DFT results

Q: What does ωB97M-V//r²SCAN+rVV10 give for the ligand transfer F* + SiCl2(CH3)2 → Cl* + SiFCl(CH3)2, which hands Cl to a top Sc atom (originally bonded to 6 F) on ScF₃(100) surface at a six-coordinate site (in-plane supercell area: 1.62 nm2) (remark: not checked against measurements)?
A: The energy of the most strongly bound state found (relative to the separated reactants) is -1.59 eV.

Q: What does HSE06-D3(BJ)//r²SCAN+rVV10 give for the ligand transfer F* + AlCl(CH3)2 → Cl* + AlF(CH3)2, which hands Cl to a top Al atom (originally bonded to 5 F) on surface site with coordination number 5 on α-AlF₃(011̄2) (in-plane supercell area: 1.92 nm2) (remark: not checked against measurements)?
A: The energy of the most strongly bound state found (relative to the separated reactants) is -2.67 eV.